{"compound": "alpha-quartz SiO2", "space_group": "P3221, No. 154", "system": "pair made of a tin dopant on a silicon site and a vacant silicon site, ground-state configuration in each charge state", "method": "HSE06", "remark": "depends on the cell's size; energies and stresses disagree on it; not checked against measurements", "V_rel (q = 0) [Å^3]": -4.1}
{"compound": "amorphous In-Zn oxide (In:Zn = 2:1)", "system": "O atom (bonded to 1 In and 2 Zn; 3.59 Å from the defect) at an O vacancy (charge +2; the missing O was bonded to 3 In and 1 Zn; nearest metals Zn at 2.1 Å, In at 2.4 Å, In at 2.5 Å, In at 3.0 Å and Zn at 3.7 Å)", "method": "HSE06 on r2SCAN geometries", "remark": "such values missed their lab check; a learned potential made the glass; includes a lasting rearrangement of the glass", "nuclear quadrupole coupling constant C_Q of ¹⁷O [MHz]": 4.93}
{"compound": "the reaction Ni(iPr-amd)2* → Ni(CH3CH(CH3)NC(CH3)NC(CH3)CH3)(iPr-amd)* + H* on Al/Ni-terminated NiAl(110) precovered with 4.9 C2H5 per nm²", "system": "1.64 nm² cell, iPr-amd: N,N'-diisopropylacetamidinate", "method": "rev-vdW-DF2", "remark": "this method missed its lab check on clean surfaces' barriers; the barrier may be too high, as the path starts above the reactants' lowest state", "ETS − EIS, with the adsorbed reactant as initial state [eV]": 1.65, "TS energy vs. gas-phase reactant [eV]": 0.72}
{"compound": "H2O2 + Se(GeH3)(GeH2OH) → H2O + Se(GeH3)(OGeH2OH) (in water)", "system": "1 M undissociated species in pure water, implicit solvent only", "method": "ωB97M-V/SMD//B3LYP-D4", "remark": "checked against only a few measurements", "reaction free energy at 25 °C [kJ mol⁻¹]": -188.1, "electronic energy difference ΔEel (products minus reactants) [kJ mol⁻¹]": -202.2}
{"compound": "(Y, V)-codoped t-HfO2 (P42/nmc) with dopants on 6.25% and 6.25% of cation sites, respectively", "system": "fully relaxed, single Hf28Y2V2O64 SQS", "method": "r2SCAN", "remark": "the same calculation in r2SCAN+rVV10 missed its lab check; the tetragonal cell is distorted, and is tetragonal only on average; linear only in small fields", "⟨ε^S⟩, static relative permittivity": 37.9, "lowest eigenvalue of the clamped static dielectric tensor": 21.4, "middle eigenvalue of the static dielectric tensor at fixed strain": 42.3, "largest eigenvalue of the static dielectric tensor at fixed strain": 50.0}
{"compound": "amorphous SiO2 between Ru(0001) electrodes with 1.1 more O per nm²", "system": "Ru atom (bonded to 1 O at 1.93 Å and 9 Ru at 2.55 to 2.77 Å; bonded to the added O; 4.1 Å into the electrode from the electrode's other outer plane) at interstitial O (3.5 Å into the electrode from the electrode's outer plane) in a stack", "method": "r2SCAN ΔSCF", "remark": "atoms' shifts narrowly missed their lab check; one small model of the interface", "ΔEB(Ru 3d) relative to the same atom in the defect-free system [eV]": 0.23}
{"compound": "4H-SiC", "space_group": "P63mc, No. 186", "system": "silver dopant on a silicon site, 4H polytype, charge +1, spin 1, on the hexagonal site of Si, about C1 symmetry, nucleus: Si with 4 C at 1.85 to 1.88 Å, 1.85 Å from the atom with the most spin", "method": "DD-PBE0 on HSE06 geometries", "N↑ − N↓ in the atom's Voronoi cell [electrons]": 0.009}
{"compound": "orthorhombic RhSi", "space_group": "Pnma, No. 62", "system": "iridium dopant on a rhodium site", "method": "r2SCAN", "Bader charge on Ir [e]": -1.38, "Ir magnetic moment [μB]": 0, "Ω_rel [Å^3]": 0.6, "closest Ir-Si contact [angstrom]": 2.42, "closest Ir-Rh contact [angstrom]": 2.84}
{"compound": "the reaction SiHCl3* → SiHCl2* + Cl* on Si-terminated NiSi2(111) precovered with 15.6 Si per nm²", "system": "1.15 nm² cell", "method": "RPBE//rev-vdW-DF2", "remark": "the saddle is mainly another motion than the bond's breaking", "TS energy vs. gas-phase reactant [eV]": 1.10, "transition-state energy relative to that on the clean surface, both referenced to the gas phase [eV]": 0.00}
{"compound": "complex of one oxygen vacancy and 2 hydrogen atoms near the interface of amorphous HfO2 on single-layer WS2", "system": "at a depth of 1.1 Å in amorphous HfO2 from interface 1", "method": "r2SCAN+rVV10", "remark": "one site in one model; the defect moves or rebonds away from this site; a lower structure may be missing; not checked against measurements", "passivation energy gain relative to 2 free H atoms (positive = bound), for charge +2 both with and without the added atoms [eV]": 4.60, "binding energy (positive if bound) relative to 2 free H atoms (Fermi level at the CBM of monolayer WS2) [eV]": 4.60}
{"compound": "Mo(C6H6) on Si-terminated Mo3Si(110) with 17.7 preadsorbed Si atoms per nm²", "system": "surface cell area 1.35 nm²", "method": "optB88-vdW//rev-vdW-DF2", "remark": "the same calculation in rev-vdW-DF2 missed its lab check on clean surfaces; the search may have missed a lower arrangement of the layer", "ΔEf (vs. Mo(s), CH4(g), H2(g)) [eV]": 5.20, "adsorption energy penalty vs. the clean surface (positive = weaker binding) [eV]": -0.01}
{"compound": "first transition state in the aqueous cleavage of the Si-O bond of Si(CH3)(OH)2-OSiH3 (a cluster model of a low-k organosilicate) by F⁻", "system": "1 further explicit water, etchant at 1 mol/L, associative path; at this point: Si-F forms", "method": "ωB97M-V/SMD//B3LYP-D4", "bond order (Wiberg) of the Si–O linkage to the departing fragment": 0.62, "intrinsic atomic orbital partial charge on the central silicon atom [e]": 1.81, "IAO charge on the leaving O [e]": -1.04, "Si-F Wiberg bond order (forming bond)": 0.21}
{"compound": "GaN", "system": "pair made of a beryllium dopant on a gallium site and a beryllium interstitial defect, charge +1, Cs symmetry, local vibrational mode: the 7th highest of 10, in a phonon gap", "method": "r2SCAN", "lower of the kinetic energy distribution (KED) fractions for the 2 gallium atoms 2.41 Å from the defect's beryllium": 0.03, "polar angle of the atomic motion, measured from c, for the defect Be with the larger minimum Be–N separation [deg]": 90}
{"compound": "the aqueous cleavage of the Ge-Si bond of Ge(OH)-Si at a corner of a ten-atom cage cut from silicon and capped with H, as on a (111) face, with Si elsewhere (a cluster model of SiGe) by HF2⁻", "system": "3 further explicit waters, etchant at 1 mol/L, direct path with no adduct", "method": "r2SCAN-D4/SMD//B3LYP-D4", "remark": "this method missed its lab check; a lower path may exist; ωB97M-V's barriers for Ge and SiGe are far above those from measured etch rates", "Gibbs free energy of activation ΔG‡ at 25 °C for the greatest climb from the reactants or any previously reached minimum [kJ mol⁻¹]": 134.5, "per-bond log10 TST rate (rate in s⁻¹) for 1 M etchant at T = 25 °C": -10.8}
{"compound": "interstitial H atom in the vicinity of the a-Y2O3/a-SiO2 interface", "system": "d = 1.3 Å from interface 1 into a-SiO2, bonding: 1 O (q = +1), 1 Si (q = -1)", "method": "HSE06", "remark": "one site in one model; one charge is only metastable; this method missed its lab check", "Et − Ev (+1/0), a-Y2O3 [eV]": 5.56, "(+1/0) charge transition level below the CBM of amorphous Y2O3 [eV]": -0.41, "Et − Ev (+1/0), a-SiO2 [eV]": 6.98, "(+1/0) charge transition level below the CBM of amorphous SiO2 [eV]": 0.49}
{"compound": "a-Al2O3/a-SiO2 stack", "system": "O atom (bonded to 3 Al at 1.83 to 1.86 Å; 2.4 Å from the defect's centre; 4.7 Å into the amorphous Al2O3 from the interface) at an O vacancy (charge 0; 3.7 Å into the amorphous Al2O3 from the interface) in a stack", "method": "HSE06", "remark": "one small model of the interface", "IAO atomic charge of oxygen in the electronic ground state [e]": -0.88}
{"compound": "substitutional N on an O site with added H near the amorphous Al2O3/amorphous InGaZn4O7 interface", "system": "at a depth of 2.2 Å in amorphous InGaZn4O7 from interface 1", "method": "r2SCAN", "remark": "one site in one model; this method missed its lab check", "N–H interatomic distance, q = 0 [angstrom]": 1.021, "harmonic-approximation N-H stretch wavenumber ν̃ at q = 0 [cm⁻¹]": 3402, "anharmonic nitrogen-hydrogen stretching wavenumber, charge 0 [cm⁻¹]": 3243, "harmonic N-D stretch wavenumber at charge state 0 [cm⁻¹]": 2485, "anharmonic N–D stretching-mode wavenumber (q = 0) [cm⁻¹]": 2400}
{"compound": "a-InGaO (In:Ga = 1:5)", "system": "O atom (bonded to 3 Ga; 2.96 Å from the defect) at interstitial H (charge -1; as H on metal; nearest metals Ga at 1.6 Å, In at 2.3 Å, Ga at 3.0 Å, In at 3.1 Å and Ga at 3.2 Å)", "method": "r2SCAN", "remark": "such values missed their lab check; a learned potential made the glass; usually not the lowest form at this charge", "nuclear quadrupole coupling constant C_Q of ¹⁷O [MHz]": 5.26, "quadrupolar asymmetry parameter ηQ": 0.16}
{"compound": "amorphous multicomponent oxide with In, Ga and Zn cations in a mole ratio of 2:3:1", "system": "O atom (neighbours Ga at 1.81 Å (which has 4 O), In at 2.14 Å (5 O), In at 2.17 Å (4 O); 3.38 Å from the defect) at an O vacancy (charge 0; the missing O was bonded to 3 In; nearest metals In at 1.8 Å, In at 2.0 Å, In at 2.5 Å, Zn at 3.4 Å and Ga at 3.5 Å), broadening of 1 eV, energy axis shifted so the ZnO peak matches experiment", "method": "r2SCAN with half a core hole", "remark": "not checked against measurements; a learned potential made the glass", "maximum cross-section σ_max of the 1st of 3 O K-edge absorption peaks [Mb]": 1.19, "σ_peak (O K-edge, 2nd of 3 peaks) [Mb]": 0.46, "O K-edge absorption cross section at the 3rd of 3 peaks [Mb]": 0.57}
{"compound": "clean m-HfO2(-111)", "system": "O atom (in C4H9O; bonded to C, and to Hf of the surface) of reacted tBuOH (split into C4H9O (on Hf) and H (on O)), 0.76 nm⁻² coverage", "method": "r2SCAN ΔSCF on r2SCAN+rVV10 geometries", "remark": "not checked against measurements; other products may be lower", "core-level O 1s binding-energy shift (relative to O bonded to H and C in gaseous tBuOH) [eV]": -2.68, "initial-state part of the O 1s shift (relative to O bonded to H and C in gaseous tBuOH) [eV]": -0.17, "final-state (screening) part of the O 1s shift (relative to O bonded to H and C in gaseous tBuOH) [eV]": -2.51}
{"compound": "glassy La2Si2O7", "system": "one H2O molecule", "method": "transition-state theory on PBE0-D3(BJ) on r2SCAN+rVV10 geometries", "remark": "not checked against measurements; a learned potential made the glass; for the intact gas, which may also react with the glass; uncertain by an order of magnitude or more; a real film may be far more permeable; in some cells what the saddle joins is unconfirmed, or the barrier is only a lower bound for its path, or a lower path may be missing", "log10 permeability in mol/(m s Pa) at 200 °C (dilute-gas limit, median of 5 cells)": -25.5, "log10 permeability in mol/(m s Pa) at 400 °C (dilute-gas limit, median of 5 cells)": -22.9, "log10 permeability in mol/(m s Pa) at 900 °C (dilute-gas limit, median of 5 cells)": -20.1}
{"compound": "OH-terminated α-Al2O3(0001) with 15.3 bridging OH nm⁻²", "system": "band of the bend of OH bonded to two Al and Ti (mixed with the bend of OH bonded to two Al; the 3rd highest in wavenumber of 4 such; one mode per cell) at the reacting site after the step O-SiMe3* + TiCl4 → O-TiCl3* + SiMe3Cl (earlier: SiMe3(NMe2) binds at O-H and loses NMe2 as HNMe2), cell area 1.4 nm²", "method": "r2SCAN+rVV10", "remark": "not checked against measurements; the product may have lower forms", "infrared band strength per cell for out-of-plane polarisation [km/mol]": 100}
{"compound": "interstitial H in amorphous In-Ga oxide (In:Ga = 1:1)", "system": "mean over samples", "method": "HSE06 (relaxed in HSE06) + transition-state theory with r2SCAN prefactors", "remark": "a learned potential made the glass; the activation energy is too high, to judge by measurements", "base-10 logarithm of the defect diffusivity in cm²/s at 100 °C, Fermi energy at the conduction band edge, with trapping at charge -1": -19.5, "base-10 logarithm of the defect diffusivity in cm²/s at 200 °C, Fermi energy at the conduction band edge, with trapping at charge -1": -15.6}
{"compound": "zircon-type HfSiO4", "system": "pair made of a boron dopant on a silicon site and a phosphorus dopant on a silicon site, charge 0, Cs symmetry, local vibrational mode: the 5th highest of 6, in a phonon gap", "method": "r2SCAN", "remark": "its lab check passed, but had no case like this", "harmonic frequency [cm⁻¹]": 781, "harmonic local-mode frequency with boron-10 substituted for the defect's boron-11 atom [cm⁻¹]": 808, "harmonic wavenumber after ¹⁶O → ¹⁸O isotopic substitution of one oxygen atom 1.51 Å from the defect's boron [cm⁻¹]": 778}
{"compound": "the reaction MoCp2Cl2(g) + 10/9 O3(g) → Mo(s) + 4/3 CpH(g) + 10/3 CO(g) + 2 HCl(g)", "method": "ωB97M(2) with measured sublimation enthalpies", "remark": "the same calculation in ωB97M-V missed its lab check", "ΔH_298K for the reaction [eV]": -5.46}
{"compound": "clean Si0.5Ge0.5(100)-p(2×2) with buckled dimers", "system": "C atom (bonded to 2 H and C, and to Ge of the surface) of intact adsorbed C2H4, 0.82 nm⁻² coverage", "method": "HSE06 ΔSCF on r2SCAN+rVV10 geometries", "remark": "one random arrangement of the alloy", "C 1s BE (vs. E_vac of the adsorbate-free surface, one-point calibration to experiment) [eV]": 288.78}
{"compound": "tetragonal Al2SbAs", "space_group": "P-4m2, No. 115", "system": "hafnium dopant on an aluminum site, chemically ordered alloy", "method": "r2SCAN+rVV10", "Bader charge on Hf for defect charge state q = +1 [e]": 1.73}
{"compound": "perovskite BaZrO3 with 1 Y for Zr and 1 F for O in 8 formula units", "system": "lowest arrangement found, stress-free, space group Cm, pseudocubic axes a ≤ b ≤ c", "method": "LDA", "remark": "not checked against measurements; the cell is polar, so this may be a frozen ferroelectric's response; includes local shifts around the defects", "ionic polarisation (point-charge model, formal valences) [μC/cm2]": 1.3}
{"compound": "tetragonal Ta4N5", "space_group": "I4/m, No. 87", "system": "iridium interstitial migration", "method": "RPBE on r2SCAN geometries", "remark": "not checked against measurements", "migration energy along [001] [eV]": 4.12, "Em (3D), upper bound [eV]": 4.19, "highest saddle-point energy along the Ir diffusion path relative to bulk Ir [eV]": 8.56}
{"compound": "gaseous Co(CO)2(NO)(PMe3)", "system": "name: dicarbonyl(nitrosyl)(trimethylphosphine)cobalt", "method": "binary-encounter-Bethe (BEB) theory on Hartree-Fock orbitals with an ωB97M-V threshold", "remark": "not checked against measurements; its ionization threshold is unsure; spin-contaminated", "maximum total ionisation cross section by electron impact [Å²]": 21.4, "electron energy E_max at peak ionization cross section [eV]": 91}
{"compound": "In adatom on Hf(0001)", "method": "transition-state theory on RPBE with PBEsol's prefactor", "remark": "the same calculation in r2SCAN+rVV10 missed its lab check on barriers; the slab's magnetism may be an artefact; only a scale, as the barrier is under 3 kT", "single-path hopping rate in the most favorable direction at 250 °C [s⁻¹]": 1.7e+11, "single-path hopping rate in the most favorable direction at 400 °C [s⁻¹]": 3e+11}
{"compound": "orthorhombic Cu3Al", "space_group": "Pmmn, No. 59", "system": "free-standing 0.94 nm diameter [100] nanowire, a shorter than b, 24 atoms per repeat, as Al6Cu18", "method": "RPBE on rescaled r2SCAN geometries", "g(EF), electronic density of states per atom at the Fermi level [states/(eV atom)]": 0.338}